Crystal	Symmetry	Method	Remark	Result
Mn3Si2O(PO4)6	R-3	r2SCAN+U	-	shear modulus μ 61 GPa; Young's modulus 141 GPa
(311) pseudocubic Si3P4 surface	P-43m	r2SCAN	may be polar	surface formation energy 0.97 J/m²